bare Ru(10-10) following iodine adsorption, 4.4 × 10¹⁴ cm⁻² I added, removal of one surface atom as RuI3(g), in-plane supercell area: 0.92 nm2
functional: rev-vdW-DF2//r²SCAN+rVV10
remark: not checked against measurements; an upper bound; r2SCAN+rVV10's magnetism here may be an artefact
ΔE_removal at the most favorable site found, with any ligands drawn from the surface: 10.59 eV

(11-20) face of 4H-SiC, initially bare, after uptake of 7.5 O per square nanometre, removal of one surface atom as Si(g), in-plane supercell area: 1.07 nm2
functional: HSE06//r²SCAN+rVV10
remark: not checked against measurements; a rebuilt layer, which a real surface needn't reach; an upper bound
ΔE_removal at the most favorable site found, with any ligands drawn from the surface: 9.23 eV

diamond(100)-(2×1), with one H on each dimer atom, after adsorbing 2.0 O per nm², removal of one surface atom as CH(g), in-plane supercell area: 1.01 nm2
functional: rev-vdW-DF2//r²SCAN+rVV10
remark: not checked against measurements; a rebuilt layer, which a real surface needn't reach; an upper bound
ΔE_removal at the most favorable site found, with any ligands drawn from the surface: 8.52 eV

mono-H-terminated Ge(100)-(2×1) (one H bonded to each dimer atom) following adsorption of 1.6 HCl per nm², removal of one surface atom as GeCl2(g), in-plane supercell area: 1.28 nm2
functional: rev-vdW-DF2//r²SCAN+rVV10
remark: not checked against measurements; a rebuilt layer, which a real surface needn't reach; an upper bound
ΔE_removal at the most favorable site found, with any ligands drawn from the surface: 2.78 eV

ZrN(100) slab, initially bare, with O surface coverage of 2.4 atoms per square nanometre, removal of one surface atom as NO(g), in-plane supercell area: 0.84 nm2
functional: r²SCAN+rVV10
remark: not checked against measurements; a rebuilt layer, which a real surface needn't reach; an upper bound
ΔE_removal at the most favorable site found, with any ligands drawn from the surface: 6.47 eV

previously adsorbate-free (110) face of rutile-structure TiO2 loaded with 7.8 HBr per square nanometer, removal of one surface atom as TiBr4(g), in-plane supercell area: 1.15 nm2
functional: HSE06//r²SCAN+rVV10
remark: not checked against measurements; a rebuilt layer, which a real surface needn't reach; an upper bound; sensitive to the slab's thickness
ΔE_removal at the most favorable site found, with any ligands drawn from the surface: 0.64 eV

hydroxylated α-Al2O3(1-102), with 4.1 terminal OH and 4.1 bridging OH per nm², after adsorbing 3.3 HCl per nm², removal of one surface atom as H2O(g), in-plane supercell area: 1.22 nm2
functional: HSE06//r²SCAN+rVV10
remark: not checked against measurements; an upper bound; the starting surface has a lower form
ΔE_removal at the most favorable site found, with any ligands drawn from the surface: 1.35 eV

Si(111)(2×2) + 10.4 Br/nm², adsorbed on the bare adatom–rest-atom surface, removal of one surface atom as SiBr3(g), in-plane supercell area: 1.53 nm2
functional: HSE06//r²SCAN+rVV10
remark: not checked against measurements; a rebuilt layer, which a real surface needn't reach; an upper bound
ΔE_removal at the most favorable site found, with any ligands drawn from the surface: 1.44 eV